{"formula": "Cd3Al2Sn3As8", "sg": "P-42m", "xc": "r2SCAN+rVV10", "magnetic moment per atom [μB/atom]": 0.00}
{"formula": "Ag5CuB10O18", "sg": "P21", "xc": "DFT (r2SCAN)", "magnetic moment per atom [μB/atom]": 0.00}
{"formula": "Cs2Au2SnS4", "sg": "Fddd", "xc": "r2SCAN+rVV10", "magnetic moment per atom [μB/atom]": 0.00}
{"formula": "CsPaO3", "sg": "Fd-3m", "xc": "DFT (r2SCAN)", "magnetic moment per atom [μB/atom]": 0.00}
{"formula": "MnTiO4", "sg": "P21/m", "xc": "r2SCAN+U", "remark": "the magnetic order is undecided", "magnetic moment per atom [μB/atom]": 0.00}
{"formula": "AcAl2", "sg": "Imma", "xc": "DFT (r2SCAN)", "magnetic moment per atom [μB/atom]": 0.00}
{"formula": "Ca3Ag8PdV16O48", "sg": "P4", "xc": "r2SCANh", "magnetic moment per atom [μB/atom]": 0.00}
{"formula": "Cr23OsO72", "sg": "Pm", "xc": "r2SCAN+rVV10", "remark": "the magnetic order is undecided", "magnetic moment per atom [μB/atom]": 0.02}